Task: estimate the HSE06 result for the Hf-Si pair ($\mathrm{Hf_{Al}}$–$\mathrm{Si_{Al}}$) in theta-Al$_2$O$_3$ (charge -1, spin 1/2, on the Al site with 4 O at a mean 1.77 Å and the Al site with 6 O at a mean 1.93 Å, about Cs symmetry, nucleus: O with 3 Al at 1.78 to 1.82 Å, 3.31 Å from the atom with the most spin).
Answer: N$_p$↑ − N$_p$↓ in the atom's PAW sphere 0.046 electrons